DFT results

formula	space group	functional	result
MgV4GaC2	P-6m2	r²SCAN	G 107 GPa; Young modulus 260 GPa; Poisson's ratio (μ) 0.21; mass density 5.35 g/cm^3; hydrostatic bulk modulus 149 GPa; universal anisotropy index A^U 0.07
Sr2Rh2Ge	No. 15	r²SCAN	principal EFG component V_zz at the Ge site -6.68 ×10²¹ V/m²; electric field gradient asymmetry η at the germanium nucleus 0.92; absolute value of eQV_zz/h at the germanium nucleus 31.7 MHz; highest pure quadrupole resonance frequency of germanium 4.89 MHz
C35H27N3O2	C2	r²SCAN+rVV10	density-of-states mass of conduction electrons 9.3 m_0; effective conduction band density of states (300 K) 7.1e+20 cm^-3; energy offset of the second conduction band from the first 0.10 eV; effective mass (holes) 6.9 m_0; hole density-of-states effective mass 5.9 m_0; effective density of states in the valence band at room temperature 3.6e+20 cm^-3
KSrCrO4	Pnma	r²SCAN+U	V/N 15.2 Å3/atom
YAl2N3	No. 36	r²SCAN shifted to the HSE06 gap	direct-transition absorption onset at α = 1 × 10⁴ cm⁻¹ 3.85 eV; calculated E_onset − E_g 0.46 eV; direct-transition absorption onset at α = 10 × 10⁴ cm⁻¹ 4.98 eV; direct absorption coefficient at 589 nm 0.00 per μm; ideal solar conversion efficiency of a 0.5 micron thick PV cell without phonon-assisted absorption 0.5 %
Hf2ZrNbN4	No. 10	r²SCAN	G 162 GPa; Young modulus 407 GPa; Poisson's ratio (μ) 0.26; mass density 10.8 g/cm^3; hydrostatic bulk modulus 278 GPa; universal anisotropy index A^U 0.62
Sr2HfTiO6	No. 225	r²SCAN shifted to the HSE06 gap	static refractive index n(0) 2.07; ε_inf 4.29; refractive index n (λ = 589 nm) 2.12; V-number 28; direct-transition absorption onset at α = 1 × 10⁴ cm⁻¹ 4.44 eV; calculated E_onset − E_g 0.32 eV
LiInSi2O6	C2/c	r²SCAN shifted to the HSE06 gap	refractive index along a* (λ = 589 nm) 1.67; refractive index for 589 nm light polarised parallel to the b-axis 1.68; index of refraction for c-polarized light (589 nm) 1.69
CrSbS4	No. 12	r²SCAN+rVV10 shifted to the HSE06 gap	calculated E_onset − E_g 0.70 eV; direct-transition absorption onset at α = 10 × 10⁴ cm⁻¹ 2.10 eV; direct absorption coefficient at 589 nm 10 per μm; ideal solar conversion efficiency of a 0.5 micron thick PV cell without phonon-assisted absorption 14.3 %
Ca2Zn2Ge3	No. 63	r²SCAN	principal EFG component V_zz at the Zn site -2.23 ×10²¹ V/m²; electric field gradient asymmetry η at the zinc nucleus 0.68; absolute value of eQV_zz/h at the zinc nucleus 6.57 MHz; highest pure quadrupole resonance frequency of zinc 1.83 MHz
MnSiB	No. 11	r²SCAN	imaginary part of the dielectric constant due to interband transitions at 0.5 eV 13; imaginary part of the dielectric constant due to interband transitions at 0.75 eV 18; imaginary part of the dielectric constant due to interband transitions at 1 eV 17; imaginary part of the dielectric constant due to interband transitions at 1.25 eV 11; imaginary part of the dielectric constant due to interband transitions at 1.5 eV 15; imaginary part of the dielectric constant due to interband transitions at 2 eV 18
Sc2PtAg	P4/mmm	r²SCAN	Sc 3d orbital occupancy per atom 1.8; centre of gravity of the occupied Sc 3d states with respect to the Fermi energy -2.43 eV; Pt 5d orbital occupancy per atom 9.0; centre of gravity of the occupied Pt 5d states with respect to the Fermi energy -3.88 eV; Ag 4d orbital occupancy per atom 9.7; centre of gravity of the occupied Ag 4d states with respect to the Fermi energy -5.30 eV